Calculations on a (010) slab of NbSi4Ti (space group P21/m) (5.4 Å film) with DFT-PBEsol yield a work function of 4.57 eV.
Calculations on an atomically thin sheet of Bi2GeTe4 (space group R3m) (1 layer) with DFT-PBE (remark: doubtful) yield an ionization energy of 4.61 eV.
Calculations on OPa4S7 (space group P-43m) with DFT (LDA) yield a net moment of 0.25 μB/atom.
With DFT-PBEsol, we obtain for a (100) slab of Cu2IN (space group C2) (9.4 Å film) a mean distance to the nearest neighbour of 1.983 Å, a distance between the film's outermost nuclei of 8.935 Å and a shortest distance between two atoms of 1.786 Å.
Calculations on an atomically thin sheet of In6SSe4Te (space group Cm) (2 layers) with DFT (LDA) (remark: doubtful) yield an electron affinity of 4.72 eV.
Calculations on AlBiLaO6Sc (space group R3) with DFT-PBE yield a volume of 13.4 Å³/atom.
With DFT-PBE, we obtain for the (010) surface of TiSiO4 (space group Cmmm) (9.5 Å film) an electron affinity of 6.74 eV.
With AM05, we obtain for a (010) slab of InSn (space group C2/m) (8.5 Å film) (remark: doubtful: it includes the strain energy of another functional's geometry) a surface energy of 0.41 J/m2.
With DFT-r2SCAN, we obtain for GeO2 (space group P6422) (remark: doubtful: it includes the strain energy of another functional's geometry) an energy of formation of -1.66 eV/atom. Experimentally, GeO2 (phase not stated) has a formation enthalpy of -580 kJ/mol, or -2 eV/atom (298 K).
Calculations on a (100) slab of B3N2P (space group Imm2) (5.5 Å film) with HSE06@PBE yield an ionization energy of 6.53 eV.
Calculations on Hf2SSeTe4Zr (space group Cm) with rev-vdW-DF2 yield an energy of formation of -1.06 eV/atom.
With PBE0@PBE, we obtain for a (010) slab of AgAlSSe (space group Cc) (8.3 Å film) a theoretical smallest direct gap of 3.624 eV.